Simulation summary

Ba₄Cu₃O₇ (space group Cmmm) / r2SCAN+U / net moment: 0.01 μB per atom